hexagonal Hf₃Ti₂Sn₃ (P6₃/mcm, no. 193), 119Sn Mössbauer parameters by r2SCAN => Sn Mössbauer shift δ (w.r.t. CaSnO₃ or SnO₂) 1.61 mm/s, QS(Sn) -1.02 mm/s, principal component of the electric field gradient at the tin site 11.8 ×10²¹ V/m², asymmetry parameter of the electric field gradient at Sn 0.52
beta-CsSnI₃, 119Sn Mössbauer parameters by r2SCAN+rVV10 => Sn Mössbauer shift δ (w.r.t. CaSnO₃ or SnO₂) 3.85 mm/s, QS(Sn) -0.04 mm/s, principal component of the electric field gradient at the tin site 0.45 ×10²¹ V/m², asymmetry parameter of the electric field gradient at Sn 0.00
tetragonal ZrSnO₄ (I4̄m2, no. 119), 119Sn Mössbauer parameters by r2SCAN => Sn Mössbauer shift δ (w.r.t. CaSnO₃ or SnO₂) 0.07 mm/s, QS(Sn) -0.30 mm/s, principal component of the electric field gradient at the tin site 3.67 ×10²¹ V/m², asymmetry parameter of the electric field gradient at Sn 0.00
KLiSn (I4/mmm), 119Sn Mössbauer spectrum by r2SCAN => Sn Mössbauer shift δ (w.r.t. CaSnO₃ or SnO₂) 2.14 mm/s, QS(Sn) 0.08 mm/s, principal component of the electric field gradient at the tin site -1.02 ×10²¹ V/m², asymmetry parameter of the electric field gradient at Sn 0.00
Ta4NbSn2 (R-3m), 119Sn Mössbauer spectrum by r2SCAN => Sn Mössbauer shift δ (w.r.t. CaSnO₃ or SnO₂) 1.45 mm/s, QS(Sn) -0.13 mm/s, principal component of the electric field gradient at the tin site 1.51 ×10²¹ V/m², asymmetry parameter of the electric field gradient at Sn 0.00
monoclinic Sr₂GaSnN (P2₁/m, no. 11), 119Sn Mössbauer parameters by r2SCAN+rVV10 => Sn Mössbauer shift δ (w.r.t. CaSnO₃ or SnO₂) 1.90 mm/s, QS(Sn) -0.54 mm/s, principal component of the electric field gradient at the tin site 6.45 ×10²¹ V/m², asymmetry parameter of the electric field gradient at Sn 0.18
trigonal Mn₂SnCl₆ (P3̄1m, no. 162), 119Sn Mössbauer parameters by r2SCAN+rVV10 => Sn Mössbauer shift δ (w.r.t. CaSnO₃ or SnO₂) 4.37 mm/s, QS(Sn) 0.02 mm/s, principal component of the electric field gradient at the tin site -0.22 ×10²¹ V/m², asymmetry parameter of the electric field gradient at Sn 0.00
tetragonal In₂SnTe₄ (P4̄2m, no. 111), 119Sn Mössbauer parameters by r2SCAN+rVV10 => Sn Mössbauer shift δ (w.r.t. CaSnO₃ or SnO₂) 3.78 mm/s, QS(Sn) 0.22 mm/s, principal component of the electric field gradient at the tin site -2.67 ×10²¹ V/m², asymmetry parameter of the electric field gradient at Sn 0.00
trigonal Sc₂Ru₃Sn (P3̄m1, no. 164), 119Sn Mössbauer parameters by r2SCAN => Sn Mössbauer shift δ (w.r.t. CaSnO₃ or SnO₂) 1.27 mm/s, QS(Sn) 0.35 mm/s, principal component of the electric field gradient at the tin site -4.17 ×10²¹ V/m², asymmetry parameter of the electric field gradient at Sn 0.00
monoclinic Tl₃PaSn₂S₆ (C2/m, no. 12), 119Sn Mössbauer parameters by r2SCAN+rVV10 => Sn Mössbauer shift δ (w.r.t. CaSnO₃ or SnO₂) 3.91 mm/s, QS(Sn) 0.05 mm/s, principal component of the electric field gradient at the tin site -0.55 ×10²¹ V/m², asymmetry parameter of the electric field gradient at Sn 0.02
Ca3Rh4Sn4 (I-43m), 119Sn Mössbauer spectrum by r2SCAN => Sn Mössbauer shift δ (w.r.t. CaSnO₃ or SnO₂) 1.78 mm/s, QS(Sn) 1.67 mm/s, principal component of the electric field gradient at the tin site -20.2 ×10²¹ V/m², asymmetry parameter of the electric field gradient at Sn 0.00
tetragonal Ti₂PdSn (I4/mmm, no. 139), 119Sn Mössbauer parameters by r2SCAN => Sn Mössbauer shift δ (w.r.t. CaSnO₃ or SnO₂) 1.55 mm/s, QS(Sn) 1.00 mm/s, principal component of the electric field gradient at the tin site -12.0 ×10²¹ V/m², asymmetry parameter of the electric field gradient at Sn 0.00